transition-state theory on optB88-vdW//r2SCAN+rVV10 predicts that the reaction HfCl4 → HfCl3* + Cl* at a full inhibitor layer of benzaldehyde (bound by benzaldehyde → C7H5O* + ½ H2; 2.5 per nm²) on clean Ru(0001) (cell footprint 1.57 nm², gas pressure set to 10 Pa) (remark: not checked against measurements; the inhibitors move aside, over an unknown barrier; with estimated vibrations) has a lg(k/s⁻¹) for the reaction starting from the adsorbed state, 250 °C of 0.6.
transition-state theory on optB88-vdW//r2SCAN+rVV10 gives the reaction AlEt3 → AlEt2* + Et* (AlEt3 = triethylaluminium) at a full inhibitor layer of (dimethylamino)trimethylsilane (bound by SiMe3(NMe2) → SiC5H14N* + ½ H2; 2.0 per nm²), less one molecule per cell, on clean Mo(110) (cell footprint 1.54 nm², gas pressure set to 10 Pa) (remark: not checked against measurements; with estimated vibrations) a lg(k/s⁻¹) for the reaction starting from the adsorbed state, 250 °C of 10.1.